## Ir(111), with a quarter layer of O in fcc hollows (2×2), C atom (in C7H9; bonded to 3 C) of the adsorbed product of the step Ru(EtCp)2 → Ru(EtCp)* + EtCp*, coverage 0.98 per nm²
r2SCAN+rVV10 results
remark: the product may have lower forms
length of the shortest carbon–carbon bond: 1.40 Å
longest C-C bond distance: 1.49 Å
height h above the top non-H atom of the adsorbate-free slab: 1.9 Å